Computed values

According to r²SCAN, the (112) facet of MnFeNi2B4 (space group Imm2) has a surface energy of 1.96 J/m2.